| Compound | Space group | System | Functional | Remark | Substitution energy [eV] |
|---|---|---|---|---|---|
| tetradymite-type Sb2SeTe2 | - | aluminum atom occupying an antimony lattice site, 1-in-14 replacement | optB88-vdW | doubtful: it includes the strain energy of another functional's geometry | -0.99 |
| intermetallic YRh4Ga6 | #187 | platinum atom occupying a rhodium lattice site (9-fold site), 1-in-12 replacement | rev-vdW-DF2 | doubtful: it includes the strain energy of another functional's geometry | -0.26 |
| InAlS2 | Ima2 | Ge substituting for Al, 1 in 8 | r2SCAN | - | 3.32 |
| Hg3Cd3S2Te4 | #6 | selenium atom occupying a tellurium lattice site (site 2 of 4), 1-in-8 replacement | PET-MAD-S 1.6 (machine-learned potential) | - | -0.22 |
| L12 Pt3Ti | #221 | ruthenium atom occupying a titanium lattice site, 1-in-8 replacement | MACE-MPA-0 (machine-learned potential) | - | 4.01 |
| B2 AlRh | #221 | antimony atom occupying an aluminum lattice site, 1-in-16 replacement | r²SCAN+rVV10 | - | 3.27 |
| intermetallic ScHfIr2 | #123 | tantalum atom occupying a scandium lattice site, 1-in-8 replacement | PET-OMat-S (machine-learned potential) | - | 1.55 |
| ZrPtSi | P31m | Sn substituting for Si (next to 3 Pt and 6 Zr), 1 in 9 | BEEF-vdW | - | 1.68 |
| calcium platinum silicide CaPt4Si2 | #136 | sodium atom occupying a calcium lattice site, 1-in-4 replacement | PBEsol | - | 1.74 |
| titanium tungsten chromium nitride TiWCr2N2 | #99 | carbon atom occupying a nitrogen lattice site (next to 1 Cr, 1 Ti and 4 W), 1-in-8 replacement | HSE06 | - | 0.65 |
| Cu2ZnSiSTe3 | Cm | Hg substituting for Zn, 1 in 4 | r²SCAN+SOC | doubtful: it includes the strain energy of another functional's geometry | 0.76 |
| intermetallic Au2InSn3 | #187 | aluminum atom occupying a tin lattice site (site 4 of 4), 1-in-18 replacement | PBEsol | doubtful | 0.02 |